| crystal | case | theory | remark | result |
|---|---|---|---|---|
| a-Si3N4 (NH2 areal density = 4.3 nm⁻², NH areal density = 4.3 nm⁻²) | etch step (*N)3SiF + HF(g) → (*N)2SiF2 + *NH (HF breaking the Si-N back bond, with a neighbouring group of the surface as the proton's relay), Si center, neighbors before reaction F (1.61 Å), N (1.74 Å), N (1.74 Å) and N (1.75 Å), scission of the 1.74 Å bond, 1.16 nm² cell | HSE06-D3(BJ)//r2SCAN+rVV10 | one patch of a glass that a learned potential made; one site of one small amorphous model; the surface is metastable, as it has a lower form | calculated gap of the thin slab with its surface states (before the step) 4.51 eV; highest occupied level of the slab (before the step, relative to vacuum) -5.37 eV; lowest unoccupied level of the slab (before the step, relative to vacuum) -0.86 eV |
| a-SiO2 surface with OH coverage of 4.1 nm⁻² | etch step (*O)SiF3 + PF3(g) → *OPF2 + SiF4(g) (PF3 breaking the last Si-O back bond; once the site has reacted with 2 HF), reaction site: Si, initial bonds to F: 1.56, 1.57 and 1.57 Å, to O: 1.60 Å, bond broken: 1.60 Å, cell area: 1.45 nm² | HSE06-D3(BJ)//r2SCAN+rVV10 | one patch of a glass that a learned potential made; one site of one small amorphous model; the surface is metastable, as it has a lower form | calculated gap of the thin slab with its surface states (before the step) 7.52 eV; highest occupied level of the slab (before the step, relative to vacuum) -9.15 eV; lowest unoccupied level of the slab (before the step, relative to vacuum) -1.62 eV; calculated gap of the thin slab with its surface states (at the transition state) 5.57 eV; calculated gap of the thin slab with its surface states (after the step, with any gaseous product gone) 6.10 eV; highest occupied level of the slab (after the step, with any gaseous product gone, relative to vacuum) -7.90 eV |
| (110)-oriented silicon in which every top surface atom carries one H atom | etch step (*Si)(*SiH)SiF2 + HCl(g) → (*SiH)SiClF2 + *SiH (HCl breaking the Si-Si back bond; once the site has reacted with 1 HF), lateral cell size: 1.25 nm² | HSE06-D3(BJ)//r2SCAN+rVV10 | its k-points omit Γ, so the gap may be too wide | calculated gap of the thin slab with its surface states (before the step) 2.49 eV; highest occupied level of the slab (before the step, relative to vacuum) -5.75 eV; lowest unoccupied level of the slab (before the step, relative to vacuum) -3.26 eV; calculated gap of the thin slab with its surface states (at the transition state) 2.20 eV; calculated gap of the thin slab with its surface states (with the products adsorbed) 2.55 eV |
| Cl/Si0.5Ge0.5(100)-(2×1) at a coverage of one Cl on each dimer atom | etch step (*Ge)2(*SiCl)GeCl + HCl(g) → (*Ge)2GeCl2 + *SiHCl (HCl breaking the Ge-Si dimer bond), attack on the 2.47 Å bond of Ge, initial distances to Cl, Ge, Ge and Si of 2.16, 2.44, 2.45 and 2.47 Å respectively, 1.22 nm² slab cell | r2SCAN+rVV10 | its k-points omit Γ, so the gap may be too wide; one random arrangement of the alloy | calculated gap of the thin slab with its surface states (before the step) 1.48 eV; calculated gap of the thin slab with its surface states (at the transition state) 1.35 eV; calculated gap of the thin slab with its surface states (with the products adsorbed) 1.51 eV |
| bare Ge(100), with buckled dimers (p(2×2)) | etch step SF4(g) → F (on 1 Ge) + SF3 (on 1 Ge) (SF4 breaking its S-F bond), 1.28 nm² cell | r2SCAN+rVV10 | its k-points omit Γ, so the gap may be too wide | calculated gap of the thin slab with its surface states (before the step) 0.41 eV; calculated gap of the thin slab with its surface states (with the products adsorbed) 0.63 eV |
| clean InP(110) | reaction Sb (adatom) + P (top layer) → Sb (top layer) + P (adatom) (incorporation of an adatom), 1.47 nm² cell | HSE06-D3(BJ)//r2SCAN+rVV10 | its k-points omit Γ, so the gap may be too wide | calculated gap of the thin slab with its surface states (with Sb as an adatom) 1.28 eV; highest occupied level of the slab (with Sb as an adatom, relative to vacuum) -5.49 eV; lowest unoccupied level of the slab (with Sb as an adatom, relative to vacuum) -4.22 eV |